DFT results

Calculations on SiClF3(ads) on Si-terminated MoSi2(112), tetragonal phase with optB88-vdW//rev-vdW-DF2 (remark: the same calculation in rev-vdW-DF2 missed its lab check on binding energies) yield a harmonic free energy of adsorption at 10 Pa (200 °C) of 0.80 eV, a harmonic free energy of adsorption at 10 Pa (300 °C) of 1.02 eV and a harmonic free energy of adsorption at 10 Pa (400 °C) of 1.25 eV.
Calculations on Hacac* on Ru(10-11) (Hacac: acetylacetone (enol)) with optB88-vdW//rev-vdW-DF2 (remark: the same calculation in rev-vdW-DF2 missed its lab check on binding energies) yield a harmonic free energy of adsorption at 10 Pa (200 °C) of -0.59 eV, a harmonic free energy of adsorption at 10 Pa (300 °C) of -0.27 eV and a harmonic free energy of adsorption at 10 Pa (400 °C) of 0.04 eV.